formula	system	theory	remark	result
bare W(110) slab	HfCl4 adsorbed on a full inhibitor layer of acetic acid (bound by AcOH → C2H3O2* + ½ H2; 7.4 per nm²), in-plane cell area 1.48 nm², pressure of the gas 10 Pa	transition-state theory on optB88-vdW//r2SCAN+rVV10	not checked against measurements; with estimated vibrations	log10 of the equilibrium fractional coverage by the intact molecule, ignoring reactions (250 °C) -5.1
pristine TiN(100)	bis(ethylcyclopentadienyl)ruthenium adsorbed on a full inhibitor layer of butanethiol (bound by BuSH → C4H9S* + ½ H2; 5.6 per nm²), less one molecule per cell,, in-plane cell area 1.78 nm², pressure of the gas 10 Pa	transition-state theory on optB88-vdW//r2SCAN+rVV10	not checked against measurements; the reference layer relaxed to a lower form; with estimated vibrations	log10 of the equilibrium fractional coverage by the intact molecule, ignoring reactions (250 °C) -7.1
amorphous HfO2 with 6.7 OH per nm²	HfI4 adsorbed on a full inhibitor layer of ethanol (bound by EtOH + OH* → C2H5O* + H2O; 5.9 per nm²), 1.19 nm² cell, gas at 10 Pa	transition-state theory on rev-vdW-DF2//r2SCAN+rVV10	not checked against measurements; one patch of a glass that a learned potential made; with estimated vibrations	log10 of the equilibrium fractional coverage by the intact molecule, ignoring reactions (250 °C) -9.1
bare Ru(0001) slab	1-hexyne adsorbed, in-plane cell area 1.01 nm², pressure of the gas 10 Pa	transition-state theory on r2SCAN+rVV10	-	log10 of the equilibrium fractional coverage by the intact molecule, ignoring reactions (250 °C) 0.0
bare Mo(110) slab	Mo(CO)6 adsorbed on a full inhibitor layer of C6H6 (bound by C6H6 → C6H5* + ½ H2; 2.6 per nm²), less one molecule per cell,, in-plane cell area 1.54 nm², pressure of the gas 10 Pa	transition-state theory on rev-vdW-DF2//r2SCAN+rVV10	not checked against measurements; the adsorbed molecule has taken so much charge that it has all but reacted; with estimated vibrations	log10 of the equilibrium fractional coverage by the intact molecule, ignoring reactions (250 °C) 0.0
bare Pt(111) slab	HfCl4 adsorbed on a full inhibitor layer of butanethiol (bound by BuSH → C4H9S* + ½ H2; 5.4 per nm²), less one molecule per cell,, in-plane cell area 1.67 nm², pressure of the gas 10 Pa	transition-state theory on rev-vdW-DF2//r2SCAN+rVV10	not checked against measurements; with estimated vibrations	log10 of the equilibrium fractional coverage by the intact molecule, ignoring reactions (250 °C) -10.1
a-SiO2 with an OH site density of 4.1 sites/nm²	bis(ethylcyclopentadienyl)ruthenium adsorbed on a full inhibitor layer of bis(dimethylamino)dimethylsilane (bound by SiMe2(NMe2)2 + H* → SiC4H12N* + C2H7N; 2.1 per nm²), less one molecule per cell,, in-plane cell area 1.45 nm², pressure of the gas 10 Pa	transition-state theory on optB88-vdW//r2SCAN+rVV10	not checked against measurements; one patch of a glass that a learned potential made; the reference layer relaxed to a lower form; the slab has a lower form; with estimated vibrations	log10 of the equilibrium fractional coverage by the intact molecule, ignoring reactions (250 °C) -2.7
a-Al2O3 with an OH site density of 7.2 sites/nm²	MoO2Cl2 adsorbed on a full inhibitor layer of 1-octanethiol (bound by OctSH + OH* → C8H17S* + H2O; 4.5 per nm²), in-plane cell area 1.11 nm², pressure of the gas 10 Pa	transition-state theory on r2SCAN+rVV10	not checked against measurements; one patch of a glass that a learned potential made; the slab has a lower form; with estimated vibrations	log10 of the equilibrium fractional coverage by the intact molecule, ignoring reactions (400 °C) -10.3
4H-SiC(0001):H (one Si–H bond per topmost Si)	bis(ethylcyclopentadienyl)ruthenium adsorbed, in-plane cell area 0.98 nm², pressure of the gas 10 Pa	transition-state theory on HSE06-D3(BJ)//r2SCAN+rVV10	not checked against measurements; crowded by its periodic images; on the hexagonally stacked one of this polytype's two terraces	log10 of the equilibrium fractional coverage by the intact molecule, ignoring reactions (250 °C) -5.7
Si(100)-2×1:H, with a single H on every dimer atom	HfCl4 adsorbed on a full inhibitor layer of butylphosphonic acid (bound by BuPO3H2 + H* → PC4H10O3* + H2; 5.1 per nm²), less one molecule per cell,, in-plane cell area 1.18 nm², pressure of the gas 10 Pa	transition-state theory on rev-vdW-DF2//r2SCAN+rVV10	not checked against measurements; with estimated vibrations	log10 of the equilibrium fractional coverage by the intact molecule, ignoring reactions (250 °C) -6.4
bare Cu(111) slab	chlorotrimethylsilane adsorbed, in-plane cell area 0.88 nm², pressure of the gas 10 Pa	transition-state theory on rev-vdW-DF2//r2SCAN+rVV10	this method missed its lab check on desorption	log10 of the equilibrium fractional coverage by the intact molecule, ignoring reactions (250 °C) -8.1
a-TiO2 with an OH site density of 4.1 sites/nm²	butylphosphonic acid adsorbed, in-plane cell area 1.46 nm², pressure of the gas 10 Pa	transition-state theory on r2SCAN+rVV10	not checked against measurements; one patch of a glass that a learned potential made	log10 of the equilibrium fractional coverage by the intact molecule, ignoring reactions (250 °C) 0.0
a-Si3N4 with 4.3 NH2/nm² and 4.3 NH/nm²	trimethoxy(phenyl)silane adsorbed, in-plane cell area 1.16 nm², pressure of the gas 10 Pa	transition-state theory on HSE06-D3(BJ)//r2SCAN+rVV10	not checked against measurements; one patch of a glass that a learned potential made; the reference surface relaxed to a lower form; the slab has a lower form	log10 of the equilibrium fractional coverage by the intact molecule, ignoring reactions (250 °C) -4.7
amorphous WO3 with 4.1 OH/nm² (model of the native oxide on W)	tetrakis(dimethylamido)hafnium adsorbed on a full inhibitor layer of bis(dimethylamino)dimethylsilane (bound by SiMe2(NMe2)2 + 2 H* → SiC4H13N* + C2H7N; 2.0 per nm²), less one molecule per cell,, in-plane cell area 1.46 nm², pressure of the gas 10 Pa	transition-state theory on r2SCAN+rVV10	not checked against measurements; one patch of a glass that a learned potential made; with estimated vibrations	log10 of the equilibrium fractional coverage by the intact molecule, ignoring reactions (250 °C) -7.0
amorphous MoO3, OH coverage 4.1 nm⁻² (native MoOx model)	tetrakis(dimethylamido)hafnium adsorbed on a full inhibitor layer of butanethiol (bound by BuSH + OH* → C4H9S* + H2O; 4.1 per nm²), less one molecule per cell,, in-plane cell area 1.46 nm², pressure of the gas 10 Pa	transition-state theory on rev-vdW-DF2//r2SCAN+rVV10	not checked against measurements; one patch of a glass that a learned potential made; with estimated vibrations	log10 of the equilibrium fractional coverage by the intact molecule, ignoring reactions (250 °C) -7.7
hydroxylated hexagonal La2O3(0001) (10.0 OH/nm²)	HfCl4 adsorbed, in-plane cell area 1.20 nm², pressure of the gas 10 Pa	transition-state theory on r2SCAN+rVV10	not checked against measurements; includes a rearrangement of the surface; the slab has a lower form; the surface has many forms, and lower ones may exist	log10 of the equilibrium fractional coverage by the intact molecule, ignoring reactions (250 °C) 0.0